First-principles data

Compound & Space group & System & Method & Computed band gap [eV] \\
\hline
CCl2F2 & Fdd2 & at 2 GPa & HSE06+D3 & 7.53 \\